Computed values

r2SCAN+rVV10 predicts that a 5-layer stack of MoS2 in AbA CaC AcA CaC AbA stacking (sites lettered from the bottom, anions in capitals) (remark: not checked against measurements) has a zone-center VBM energy with the top-side vacuum level set to zero of -5.577 eV, a proportion of the valence-band-edge state localised in layer 1 from the bottom of 8 %, a proportion of the valence-band-edge state localised in layer 2 from the bottom of 26 %, a proportion of the valence-band-edge state localised in layer 3 from the bottom of 33 %, a proportion of the valence-band-edge state localised in layer 4 from the bottom of 26 % and a proportion of the valence-band-edge state localised in layer 5 from the bottom of 8 %. DFT-LDA gives the polar AbA BcB configuration of parallel bilayer WS2 (at 2 GPa vertical pressure, sites listed from the bottom up, capitals for anions) (remark: not checked against measurements) a valence band edge referenced to the upper vacuum level of -5.376 eV and a conduction band edge with respect to the vacuum level above the slab of -4.213 eV.